Simulation summary

When Hf3GeSi5 (Cmcm, orthorhombic) is calculated with r2SCAN, the mean atomic volume is 16.5 Å³/atom.

We ran PBEsol on the (110) surface of Na9O3(PO4) (P-4m2) (remark: perhaps lowered by a distortion) and found that its surface energy σ is 0.05 J/m2.

When Hf2CuBeAl2 (C2/m, monoclinic) is calculated with r2SCAN, the formation energy from the elements is -0.37 eV atom⁻¹.

When Ga2Ge2O7 (P2/m, monoclinic) is calculated with HSE06, the calculated min. direct gap is 3.83 eV.

When Sr3Be2O3Te2 (R32, rhombohedral) is calculated with HSE06, the net spin moment is 0.00 μB/atom.

When ZrBe2C2 (P-3m1, trigonal) is calculated with r2SCAN, the formation energy from the elements is -0.50 eV atom⁻¹.

When Ge2Si (P42/ncm) is calculated with r2SCAN+rVV10, the modulus of rigidity is 51 GPa and the E-modulus is 125 GPa.

We ran r2SCAN+U on BaV(PO4)2 (C2/m) and found that its modulus of rigidity is 47 GPa and its E-modulus is 114 GPa.